Simulation summary

ωB97M-V/SMD//B3LYP-D4 with no outer waters gives C2H3O2⁻ binding to [Cu(C2H3O2)(H2O)5]⁺ in water to give [Cu(C2H3O2)2(H2O)3] with release of 2 H2O (ligand, in any protonation state: acetate) (remark: this method missed its lab check; the method's mean absolute error on like measurements is 8.1 log units) a log₁₀ K_bind (25 °C) of 7.5 and a standard molar Gibbs energy of reaction at 25 °C of -43.1 kJ mol⁻¹.
PBE0-D3(BJ)/SMD//B3LYP-D4 with no outer waters predicts that the displacement of 2 H2O from [Cu(H2O)6]²⁺(aq) by C3H6NO3⁻(aq) to form [Cu(C3H6NO3)(H2O)4]⁺(aq) (ligand, in any protonation state: L-serinate) (remark: the same calculation in ωB97M-V/SMD missed its lab check; the method's mean absolute error on like measurements is 8.8 log units) has a log₁₀ K_bind (25 °C) of 19.3.
PBE0-D3(BJ)/SMD//B3LYP-D4 with no outer waters gives the aqueous complexation reaction Au(H2O)2⁺ + C2H4NO2⁻ = Au(C2H4NO2)(H2O)⁰ + H2O (ligand, in any protonation state: glycinate) (remark: the same calculation in ωB97M-V/SMD missed its lab check; the method's mean absolute error on like measurements is 8.8 log units) a log₁₀ K_bind (25 °C) of 17.1.
PBE0-D3(BJ)/SMD//B3LYP-D4 with 12 explicit outer waters predicts that the aqueous equilibrium [Au(H2O)4]³⁺ + C3H2O4²⁻ ⇌ [Au(C3H3O4)(OH)(H2O)2]⁺ + H2O (ligand, in any protonation state: malonate) (remark: the same calculation in ωB97M-V/SMD missed its lab check; the method's mean absolute error on like measurements is 2.2 log units) has a log₁₀ K_bind (25 °C) of 14.1.